At the PET-OMat-S (machine-learned potential) level, tetragonal CaC2 (-3% [110] uniaxial strain) shows an elastic strain energy of 4.367 meV per atom and a σ (uniaxial, tension positive) of -3.081 GPa.
According to PET-OMAD-S (machine-learned potential), CrB-type CaSi (Cmcm) (+1.6% biaxial (001) strain at constant perpendicular cell length) has an elastic strain energy of 4.553 meV per atom and an avg. in-plane stress (+ = tension) of 1.882 GPa.
At the DFT (PBE) level, galena (PbS) (Fm-3m) (+3.6% biaxial (001) strain at constant perpendicular cell length) shows an elastic strain energy of 26.82 meV per atom and an avg. in-plane stress (+ = tension) of 4.010 GPa.
At the DFT (r2SCAN) level, cubic K2Te (Fm-3m) (+2% biaxial (001) strain at constant perpendicular cell length) shows an elastic strain energy of 3.496 meV per atom and an avg. in-plane stress (+ = tension) of 0.615 GPa.
At the PBE+D3(BJ) level, wurtzite CdS (P6_3mc) ((0001) biaxial strain, ε = +0.5%) shows an elastic strain energy of 0.332 meV per atom and an avg. in-plane stress (+ = tension) of 0.430 GPa.
At the LAK level, zinc-blende GaSb (F-43m) (+1.2% biaxial strain in the (001) plane) shows an elastic strain energy of 2.495 meV per atom and an avg. in-plane stress (+ = tension) of 0.930 GPa.
At the DFT (PBE) level, rhombohedral Al4C3 (+1% biaxial (0001) strain at constant perpendicular cell length) shows an elastic strain energy of 3.036 meV per atom and an avg. in-plane stress (+ = tension) of 4.131 GPa.
At the PET-MAD-S 1.6 (machine-learned potential) level, antifluorite Mg2Si (+0.8% [111] uniaxial strain) shows an elastic strain energy of 0.501 meV per atom and a σ (uniaxial, tension positive) of 0.915 GPa.
At the PBEsol+D3 level, AlBNAs (R3m) (+0.8% biaxial strain in the (10-10) plane) shows an elastic strain energy of 1.702 meV per atom and an avg. in-plane stress (+ = tension) of 2.924 GPa.
According to SCAN, rock-salt LiF ((111) biaxial strain, ε = +0.5%) has an elastic strain energy of -0.012 meV per atom and an avg. in-plane stress (+ = tension) of 0.935 GPa.
At the PBE+D3(BJ) level, tetragonal AlBAs2 (P-4m2) (+1% [100] uniaxial strain) shows an elastic strain energy of 0.904 meV per atom and a σ (uniaxial, tension positive) of 1.606 GPa.
According to DFT (r2SCAN), K3AuO (Pm-3m) (-1.5% biaxial strain in the (001) plane, other dimensions held) has an elastic strain energy of 2.827 meV per atom and an avg. in-plane stress (+ = tension) of -0.947 GPa.
According to DFT-LDA, cubic SrF2 (Fm-3m) ((001) biaxial strain, ε = -1.6%) has an elastic strain energy of 3.689 meV per atom and an avg. in-plane stress (+ = tension) of -2.390 GPa.
According to DFT (PBE), rhombohedral GaBP2 (R3m) (+3% [11-20] uniaxial strain) has an elastic strain energy of 7.680 meV per atom and a σ (uniaxial, tension positive) of 4.949 GPa.
According to DFT (PBEsol), rock-salt NaF (Fm-3m) (+1% uniaxial strain along [111]) has an elastic strain energy of 0.247 meV per atom and a σ (uniaxial, tension positive) of 0.680 GPa.
At the DFT (PBEsol) level, rock-salt SrO (-3% biaxial (001) strain at constant perpendicular cell length) shows an elastic strain energy of 25.28 meV per atom and an avg. in-plane stress (+ = tension) of -8.671 GPa.
At the DFT-LDA level, tetragonal Zn2SSe (P-4m2) (+4.5% biaxial (001) strain at constant perpendicular cell length) shows an elastic strain energy of 39.71 meV per atom and an avg. in-plane stress (+ = tension) of 6.340 GPa.
According to DFT (PBEsol), half-Heusler ScNiSb (F-43m) (+0.5% biaxial strain in the (111) plane) has an elastic strain energy of 0.604 meV per atom and an avg. in-plane stress (+ = tension) of 1.136 GPa.
According to GFN1-xTB (tight binding), W (Im-3m) (+1% biaxial strain in the (111) plane) has an elastic strain energy of 5.898 meV per atom and an avg. in-plane stress (+ = tension) of 5.264 GPa.
At the PET-MAD-S 1.6 (machine-learned potential) level, L12 ScPt3 (Pm-3m) (uniaxial strain ∥ [001]: +4.5%, transverse dimensions constant) shows an elastic strain energy of 23.05 meV per atom and a σ (uniaxial, tension positive) of 10.13 GPa.
At the optB88-vdW level, tetragonal PtS (+0.5% [001] uniaxial strain) shows an elastic strain energy of 0.265 meV per atom and a σ (uniaxial, tension positive) of 0.889 GPa.
According to PET-MAD-S 1.6 (machine-learned potential), hcp Zn (P63/mmc) (+1.5% biaxial strain in the (11-20) plane) (remark: doubtful: it relaxed to a cell whose proportions differ from the given one's by over 8%) has an elastic strain energy of 3.004 meV per atom and an avg. in-plane stress (+ = tension) of 2.080 GPa.
At the PET-MAD-S 1.6 (machine-learned potential) level, 2H-Si (strained +0.75% in shear between [1-100] and [11-20]) shows an elastic strain energy of 0.117 meV per atom and a σ_shear of 0.333 GPa.
According to GFN1-xTB (tight binding), rhombohedral GeSiC2 (R3m) ((0001) biaxial strain, ε = +1%) has an elastic strain energy of 3.035 meV per atom and an avg. in-plane stress (+ = tension) of 3.936 GPa.